| compound | symmetry | theory | remark | ΔH_mix relative to GaBiTe2 (R-3m) and GaBiSe2 (R-3m) [meV/atom] |
|---|---|---|---|---|
| GaBiTeSe | Cm | optB86b-vdW | doubtful: it includes the strain energy of another functional's geometry | 14.39 |